Calculations on TaBO4 (tantalum orthoborate) (I41/amd) (temperature: 300, grain: 20) with DFT (r2SCAN) yield a phonon thermal conductivity κ_ph in the direction where it is highest, from the Boltzmann equation with r2SCAN at 300 K of 51.93 W/(m K), a r2SCAN-BTE orientationally averaged lattice thermal conductivity at 300 K in the isotopically pure limit of 46.25 W/(m K), a relative weight of four-phonon processes in the scattering of heat-conducting phonons at 300 K (r2SCAN Boltzmann transport) of 2.0 %, a mean free path above which phonons carry half of the heat at 300 K (Boltzmann transport, r²SCAN) of 188.3 nm, an a-axis lattice thermal conductivity at 300 K (r2SCAN, phonon BTE) of 43.17 W/(m K) and a lattice contribution to the thermal conductivity along b at 300 K (Boltzmann transport, r2SCAN meta-GGA) of 43.17 W/(m K).

With r²SCAN+rVV10, we obtain for CsRbMgHg2Te4 (Ima2) a bulk modulus of 20 GPa.

Calculations on Ga2Te3 (Cc) with r²SCAN+rVV10 yield a V/N of 31.2 Å³ per atom.

With r²SCAN+U, we obtain for Ba3HgCo2O6 (C2) a heat of formation of -1.97 eV per atom.